DFT results

Hf2Ti3B2C3 (Cm), +0.5% biaxial strain in the (010) plane; PBE; electronic density of states near the Fermi level (within about 0.2 eV) 0.310 states/eV per atom; E(ε) − E(0) 0.715 meV per atom; direction-averaged in-plane stress σ_ip (positive for tension) 2.427 GPa
ordered IrPdGe0.5Si0.5 (P3m1); PBE; electronic density of states near the Fermi level (within about 0.2 eV) 0.533 states/eV per atom
Ca2WReO6 (Fm-3m); PBE; electronic density of states near the Fermi level (within about 0.2 eV) 0.296 states/eV per atom
CoNiGeSi (Pm), -1% uniaxial strain along [001]; PBE; electronic density of states near the Fermi level (within about 0.2 eV) 0.358 states/eV per atom; E(ε) − E(0) 0.655 meV per atom; σ (uniaxial, tension positive) -1.158 GPa
WPtPd (Imm2), -3.6% biaxial strain in the (001) plane; PBE; electronic density of states near the Fermi level (within about 0.2 eV) 0.528 states/eV per atom; ⟨v_F⟩ 5.271 10⁵ m/s
TiCoNiSi6 (P3m1), +2% uniaxial strain along [1-100]; AM05 (remark: doubtful: the average over energy may be far from the value at the Fermi level itself, and can even change the other way); electronic density of states near the Fermi level (within about 0.2 eV) 0.256 states/eV per atom
Ir2Au2Ga3Si3 (Pm); r2SCAN; electronic density of states near the Fermi level (within about 0.2 eV) 0.217 states/eV per atom
YZnSn (Ima2); WC; electronic density of states near the Fermi level (within about 0.2 eV) 0.603 states/eV per atom
Ti3Ir3GeSi2 (P-62m), at 12 GPa; PBEsol; electronic density of states near the Fermi level (within about 0.2 eV) 0.665 states/eV per atom
PdNiGe2 (P21/m); LDA; electronic density of states near the Fermi level (within about 0.2 eV) 0.355 states/eV per atom
S-MgCuAl2; r2SCAN; electronic density of states near the Fermi level (within about 0.2 eV) 0.266 states/eV per atom
CaIn2Si2 (P4mm), +1.5% uniaxial strain along [001]; r2SCAN (remark: doubtful); electronic density of states near the Fermi level (within about 0.2 eV) 0.138 states/eV per atom
Ge7C (P-43m); PBE+D2; electronic density of states near the Fermi level (within about 0.2 eV) 0.095 states/eV per atom
WTaTe4, free-standing 2D crystal, +0.75% biaxial strain in its plane; RPBE; electronic density of states near the Fermi level (within about 0.2 eV) 0.327 states/eV per atom
NiAg3 (Cmmm); PBE (remark: doubtful); electronic density of states near the Fermi level (within about 0.2 eV) 0.577 states/eV per atom; ⟨v_F⟩ 4.726 10⁵ m/s
VCl (Fm-3m); r2SCAN (remark: not the ground state); electronic density of states near the Fermi level (within about 0.2 eV) 0.843 states/eV per atom; ⟨v_F⟩ 3.927 10⁵ m/s; spin polarisation near the Fermi level 78.07 %; C12 22.72 GPa; C44 -0.10 GPa; maximum spin magnetic moment on a single atom 3.207 μB
rock-salt cadmium monoxide; TPSS; electronic density of states near the Fermi level (within about 0.2 eV) 0.201 states/eV per atom; ⟨v_F⟩ 2.285 10⁵ m/s
TlBi (Pm-3m); PBEsol+SOC; electronic density of states near the Fermi level (within about 0.2 eV) 0.625 states/eV per atom
hexagonal antiperovskite NaBa3N, -3% biaxial strain in the (10-10) plane, other dimensions held; PBEsol; electronic density of states near the Fermi level (within about 0.2 eV) 0.739 states/eV per atom; E(ε) − E(0) 8.239 meV per atom; direction-averaged in-plane stress σ_ip (positive for tension) -1.062 GPa
bcc elemental iron; rev-vdW-DF2; electronic density of states near the Fermi level (within about 0.2 eV) 0.980 states/eV per atom; ⟨v_F⟩ 4.050 10⁵ m/s; spin polarisation near the Fermi level 44.58 %; Hill-averaged shear modulus G_H 95.53 GPa; Young's modulus (Voigt–Reuss–Hill average) 249.3 GPa; C11 309.7 GPa [lab value: shear modulus 81.6 GPa (bcc), Young's modulus 211 GPa (electrolytic iron), C11 237 GPa (α, single crystal)]
TlGaBi2 (P4/mmm), at 3 GPa; LAK (remark: doubtful); electronic density of states near the Fermi level (within about 0.2 eV) 0.416 states/eV per atom
fcc titanium, +3% biaxial strain in the (110) plane, other dimensions held; PBE; electronic density of states near the Fermi level (within about 0.2 eV) 1.845 states/eV per atom; ⟨v_F⟩ 3.125 10⁵ m/s; E(ε) − E(0) 18.66 meV per atom; direction-averaged in-plane stress σ_ip (positive for tension) 6.717 GPa
NbNF (Cmmm); r2SCAN; electronic density of states near the Fermi level (within about 0.2 eV) 0.469 states/eV per atom
ordered Sn1.5Si0.5C (P3m1), -2.4% biaxial strain in the (0001) plane; r2SCAN; electronic density of states near the Fermi level (within about 0.2 eV) 0.240 states/eV per atom